HfCo2NiSi5 [P3m1]
functional: rev-vdW-DF2
DOS within ~0.4 eV of E$_F$: 0.380 states/eV per atom

Mo3B2 [P4/mbm], Mg substituting for Mo (6-fold site), 8.33% Mg
functional: SCAN+rVV10
DOS within ~0.4 eV of E$_F$: 0.428 states/eV per atom

Fe2Co5Si [Pbam], neutral Si-on-Fe antisite, 32-atom cell
functional: GGA-PBEsol
DOS within ~0.4 eV of E$_F$: 0.828 states/eV per atom
spin polarisation of the electronic states near the Fermi level: -8.55 %
total spin magnetic moment of the cell: 37.94 Bohr magnetons
maximum spin magnetic moment on a single atom: 2.616 Bohr magnetons

FePdAl2 [P4/mmm], Zn substituting for Al, 1 in 16
functional: AM05
remark: doubtful: the average over energy may be far from the value at the Fermi level itself, and can even change the other way
DOS within ~0.4 eV of E$_F$: 0.484 states/eV per atom

intermetallic Sr$_2$CaAu [Cmcm, orthorhombic], yttrium dopant on a calcium site, 1 of 6 replaced
functional: HSE
DOS within ~0.4 eV of E$_F$: 0.818 states/eV per atom

titanium disilicide (TiSi$_2$) [P3$_2$12, trigonal], lead dopant on a titanium site, 1 of 9 replaced
functional: BEEF-vdW
DOS within ~0.4 eV of E$_F$: 0.409 states/eV per atom

intermetallic La$_4$Ga$_3$Sn [Pmm2, orthorhombic], neutral missing tin atom, 32 atoms per supercell
functional: HSE
DOS within ~0.4 eV of E$_F$: 0.810 states/eV per atom

As$_3$Se$_4$, ultrathin sheet
functional: GAM
remark: doubtful
DOS within ~0.4 eV of E$_F$: 0.377 states/eV per atom

TaMo$_3$Ge$_4$Si$_4$ [Pm, monoclinic], gallium dopant on a silicon site (next to 3 Ge, 3 Mo, 2 Si and 2 Ta), 1 of 8 replaced
functional: GGA-PBEsol
DOS within ~0.4 eV of E$_F$: 0.309 states/eV per atom

Ti$_3$SiGe$_2$ [P6$_3$/mmc, hexagonal]
functional: HSE
DOS within ~0.4 eV of E$_F$: 0.245 states/eV per atom

Zr3SiO [Cmcm], Pb substituting for Zr (site 2 of 2), 5.56% Pb
functional: HSE
DOS within ~0.4 eV of E$_F$: 0.341 states/eV per atom

intermetallic MoCo$_5$PtAl [Amm2, orthorhombic], neutral missing cobalt atom (site 3 of 3), 32 atoms per supercell
functional: r²SCAN
remark: doubtful
DOS within ~0.4 eV of E$_F$: 0.942 states/eV per atom
spin polarisation of the electronic states near the Fermi level: -35.21 %
total spin magnetic moment of the cell: 19.39 Bohr magnetons
maximum spin magnetic moment on a single atom: 1.474 Bohr magnetons

tungsten molybdenum nitride W$_5$MoN$_6$ [P3m1, trigonal], neutral missing nitrogen atom (site 3 of 6), 48 atoms per supercell
functional: HSE
DOS within ~0.4 eV of E$_F$: 0.544 states/eV per atom

intermetallic Ti$_4$RuNi$_3$ [P4/mmm, tetragonal], cobalt dopant on a ruthenium site, 1 of 4 replaced
functional: SOGGA
DOS within ~0.4 eV of E$_F$: 1.235 states/eV per atom

intermetallic Co$_3$AgCu$_2$ [Cm, monoclinic], ruthenium dopant on a cobalt site (next to 4 Ag, 5 Co and 3 Cu), 1 of 18 replaced
functional: GGA-PBEsol
DOS within ~0.4 eV of E$_F$: 0.972 states/eV per atom
spin polarisation of the electronic states near the Fermi level: -60.49 %
total spin magnetic moment of the cell: 28.14 Bohr magnetons
maximum spin magnetic moment on a single atom: 1.718 Bohr magnetons

intermetallic TiAu$_2$Ga [P4/mmm, tetragonal]
functional: GGA-PBEsol
DOS within ~0.4 eV of E$_F$: 0.691 states/eV per atom
spin polarisation of the electronic states near the Fermi level: 0.57 %
maximum spin magnetic moment on a single atom: 0.586 Bohr magnetons

intermetallic Au$_2$In [Cmc2$_1$, orthorhombic], germanium dopant on an indium site, 1 of 12 replaced
functional: EV93
DOS within ~0.4 eV of E$_F$: 0.264 states/eV per atom

zirconium cobalt nickel silicide ZrCo$_5$NiSi$_6$ [Cmm2, orthorhombic]
functional: GGA-PBEsol
DOS within ~0.4 eV of E$_F$: 0.660 states/eV per atom
maximum spin magnetic moment on a single atom: 0.035 Bohr magnetons
ZrCo$_6$Si$_6$–ZrNi$_6$Si$_6$ mixing energy (P6/mmm endmembers as reference): 3.724 meV/atom

hafnium tantalum carbide HfTa$_3$C$_4$ [I4/mmm, tetragonal], neutral missing hafnium atom, 32 atoms per supercell
functional: r²SCAN+SOC
DOS within ~0.4 eV of E$_F$: 0.233 states/eV per atom

molybdenum mononitride (MoN) [P6$_3$/mmc, hexagonal], sodium dopant on a molybdenum site (site 1 of 2), 2.78% Na doping
functional: DFT-LDA
DOS within ~0.4 eV of E$_F$: 0.419 states/eV per atom

iron cobalt nickel boride FeCoNiB$_3$ [Cm, monoclinic], neutral missing boron atom (site 4 of 6), 36 atoms per supercell
functional: GGA-PBEsol
DOS within ~0.4 eV of E$_F$: 0.492 states/eV per atom
spin polarisation of the electronic states near the Fermi level: -7.51 %
maximum spin magnetic moment on a single atom: 0.694 Bohr magnetons

intermetallic V$_3$W$_3$Mo [P$\bar{1}$, triclinic]
functional: r²SCAN+SOC
DOS within ~0.4 eV of E$_F$: 0.712 states/eV per atom

Y$_4$ZnC$_2$Bi [P$\bar{6}$m2, hexagonal], zirconium dopant on an yttrium site (site 2 of 2), 1 of 16 replaced
functional: r²SCAN
DOS within ~0.4 eV of E$_F$: 0.580 states/eV per atom

intermetallic Hf$_3$Ni$_2$Zn [P4/mmm, tetragonal]
functional: r²SCAN
DOS within ~0.4 eV of E$_F$: 0.870 states/eV per atom